* gaseous CoCp(PF3), name: (cyclopentadienyl)(trifluorophosphine)cobalt: G0W0@ωB97X-D3(BJ)//ωB97X-D3(BJ) (remark: not checked against measurements) binding energy of the occupied level numbered 25 from the HOMO, degenerate sets counted once 18.1 eV, binding energy of the occupied level numbered 26 from the HOMO, degenerate sets counted once 18.3 eV, binding energy of the occupied level numbered 27 from the HOMO, degenerate sets counted once 19.3 eV, binding energy of the occupied level numbered 28 from the HOMO, degenerate sets counted once 22.4 eV, binding energy of the occupied level numbered 29 from the HOMO, degenerate sets counted once 22.5 eV, binding energy of the occupied level numbered 30 from the HOMO, degenerate sets counted once 27.0 eV
* short-circuited Ir(111)/Hf$_{0.5}$Zr$_{0.5}$O$_2$(111)/Ir(111) capacitor with the film in the ferroelectric Pca2_1 phase, 6 cation planes thick, ordered alloy, fcc Ir strained to fit the film, abrupt single-domain model, polarization counted from cubic fluorite, with 1/2 N added for each outermost cation at its top interface, at the bottom electrode: RPBE on r²SCAN+rVV10 geometries (remark: the same calculation in r2SCAN+rVV10 missed its lab check; includes any change in the interface's bonding) change in the interfacial barrier E$_C$ − E$_F$ on ferroelectric switching (P away from minus toward the electrode) -0.16 eV
* amorphous HfO$_2$ sandwiched between two Pt(111) electrodes, Hf atom (bonded to 6 O at 2.04 to 2.50 Å and 1 N at 2.22 Å; bonded to the added N; 3.0 Å into the amorphous HfO2 from the electrode's outer plane) at interstitial N (0.9 Å outside the electrode's outer plane) in a stack: r²SCAN ΔSCF (remark: atoms' shifts narrowly missed their lab check; one small model of the interface; the stack has a lower, rebuilt form; the oxide's binding energies are probably too high) Fermi-referenced Hf 4f binding energy of the solid minus the vacuum-referenced value for HfF$_4$ gas -9.60 eV
* wurtzite zinc monoxide, substitutional Si on the Zn site adjacent to substitutional Ag on the Zn site, charge +1, C1 symmetry, local vibrational mode: the 5th highest of 5, in a phonon gap: r2SCAN meta-GGA (remark: its lab check passed, but had no case like this) isotopic shift Δν in the harmonic approximation (³⁰Si relative to ²⁸Si at the Si atom of the defect) -0.9 1/cm
* NH$_2$- and H-passivated Si(100)-2×1 (one of each per dimer, NH$_2$ lining one side of the row and H the other), C atom (in C2H4; bonded to 2 H and C, and to Si of the surface; one of 2 alike) of reacted C2H4 (inserted into a surface Si-Si bond), coverage = 0.85/nm2: PBEsol ΔSCF on r²SCAN+rVV10 geometries (remark: other products may be lower) E$_B$(C 1s) (adsorbate-free surface E$_{vac}$ = 0, calibrated to one experimental line) 288.40 eV
* elementary step CH$_2$CHCH$_2$* → CH$_2$CHCH* + H* on the Al/Cu-terminated θ-CuAl$_2$(101) surface: optB88-vdW//rev-vdW-DF2 (remark: not checked against measurements; the surface itself rearranges) Δ$_r$E for separately adsorbed species 0.21 eV
* non-crystalline In-Ga oxide of metal composition In:Ga = 1:5, O atom (bonded to 1 In and 2 Ga; 3.15 Å from the defect) at an O vacancy (charge +2; the missing O was bonded to 1 In and 2 Ga; nearest metals Ga at 2.1 Å, In at 2.3 Å, Ga at 3.1 Å, Ga at 3.5 Å and In at 3.6 Å): r2SCAN meta-GGA (remark: not checked against measurements; a learned potential made the glass; without the cell's charged background, about 0.2 eV higher per unit of positive charge; with the core hole its sign may differ) initial-state O 1s core-level binding energy shift relative to the O average in the defect-free film -0.77 eV, initial-state O 1s core-level shift (CLS) from the same atom's binding energy in the pristine structure -0.03 eV
* amorphous oxide with a metal composition of In:Ga:Zn = 5:1:6, O atom (bonded to 1 In, 1 Ga and 2 Zn; 2.30 Å from the defect) at interstitial H (charge -1; as a hydroxyl; nearest metals Zn at 2.4 Å, Zn at 2.4 Å, Zn at 2.4 Å, Ga at 2.6 Å and In at 2.7 Å): r2SCAN meta-GGA (remark: not checked against measurements; a learned potential made the glass; it may ionize in a larger cell; metals trap two of the electrons, and in HSE06 such forms are almost never as stable as charge +1; includes a lasting rearrangement of the glass; without the cell's charged background, about 0.2 eV higher per unit of positive charge; with the core hole its sign may differ) initial-state O 1s core-level binding energy shift relative to the O average in the defect-free film -0.65 eV, initial-state O 1s core-level shift (CLS) from the same atom's binding energy in the pristine structure -0.52 eV
* amorphous oxide with a metal composition of In:Ga:Zn = 1:3:6, O atom (bonded to 2 Ga and 1 Zn; 3.97 Å from the defect) at interstitial H (charge -1; as H on metal; nearest metals Zn at 1.7 Å, Ga at 1.7 Å, Zn at 2.5 Å, Zn at 2.9 Å and Zn at 3.1 Å): LAK on r²SCAN geometries (remark: such values missed their lab check; a learned potential made the glass; usually not the lowest form at this charge) ¹⁷O quadrupolar coupling constant C_Q 3.97 MHz
* wurtzite gallium mononitride (P6$_3$mc, no. 186), substitutional Mn on the Ga site adjacent to substitutional Ca on the Ga site, charge -1, spin 2, about Cs symmetry, nucleus: Ca with 4 N at 2.22 to 2.26 Å, part of the defect, 3.15 Å from the atom with the most spin: HSE06 hybrid DFT (remark: the isotropic part lacks core polarization) isotropic ⁴³Ca hyperfine coupling a -0.01 MHz, anisotropic ⁴³Ca hyperfine constant b (A∥ = a + 2b) -0.17 MHz
* normal Si-Si bond near the interface between SiO$_2$ and Si$_{0.5}$Ge$_{0.5}$(001) strained to the Si lattice constant, 1.6 Å into the Si0.5Ge0.5 from interface 1, total charge 0, reaction: Si-Si + NH3 → Si-NH2 + H-Si: r2SCAN meta-GGA (remark: one path at one site in one model; an end point may not be fully relaxed; the start differs between HSE06 and r2SCAN; not checked against measurements) E$_{TS}$ − E$_{IS}$ 2.43 eV, reaction energy, ΔE 0.71 eV
* non-crystalline In-Zn oxide of metal composition In:Zn = 1:3, Zn atom (bonded to 4 O at 1.91 to 2.02 Å), undefected host, quenched structure no. 7: LAK on r²SCAN geometries (remark: such values missed their lab check; a learned potential made the glass) C_Q (e²qQ/h) of ⁶⁷Zn -14.6 MHz
* the reaction HfCpCl2* → HfCl2* + (Cp)* on Hf/N-terminated HfN(100): rev-vdW-DF2 (remark: this method puts whole depositions too far uphill) Δ$_r$E for separately adsorbed species 0.35 eV
* normal Si-O bond close to the Si(001)/HfO$_2$ interface, 0.4 Å into the Si from interface 1, the upper (001) face of Si against HfO2, total charge 0, reaction: among the atoms of Si-O + HF, a step that breaks Si-O, Hf-O, O-Hf, O-H, Hf-F, Hf-O, O-Hf, Hf-O and Hf-F and forms Si-F, O-H, O-Hf, O-Hf, Hf-O, Hf-O and O-Hf: r²SCAN + transition-state theory with a kT/h prefactor (remark: one path at one site in one model; a more direct path may be much lower; may include a change elsewhere in the stack; not checked against measurements) base-10 logarithm of the zero-point-corrected forward rate in s⁻¹ at 125 °C -18.8, base-10 logarithm of the zero-point-corrected forward rate in s⁻¹ at 400 °C -5.6, log10 of the backward rate constant in s⁻¹, including ZPE correction, at 125 °C 10.4, log10 of the backward rate constant in s⁻¹, including ZPE correction, at 400 °C 11.7
* aqueous conversion of [Ce(C4H5O6)(H2O)6]³⁺ (dodecahedral, singlet, ligand bound by 1 alcohol O and 1 carboxyl O, protonated at alcohol O and carboxyl O ×2) to [Ce(C4H5O6)(H2O)7]³⁺ (tricapped trigonal prismatic, singlet, ligand bound by 1 alcohol O and 1 carboxyl O, protonated at alcohol O and carboxyl O ×2), balanced by liquid water; ligand, in any protonation state: L-tartrate: LC-ωPBE-D3(BJ)/SMD//B3LYP-D4 with no outer waters (remark: not checked against measurements) standard Gibbs energy change at 25 °C 7.7 kJ/mol
* γ-InSe (R3m) with Br on 6.25% of the Se sites (1.1×10²¹ cm⁻³), bulk layered crystal, periodic array of neutral dopants, site beside 3 In (in its layer's upper half, along z), at the undoped r2SCAN+rVV10 lattice, site symmetry 3m, no spin-orbit coupling: TASK on r²SCAN+rVV10 geometries (remark: not checked against measurements; another form is close in energy, and other methods may prefer it; its carriers are neither clearly free nor bound) CBM weight on Br 2.5 %, exchange splitting of the conduction band minimum (minority minus majority spin) -0.084 eV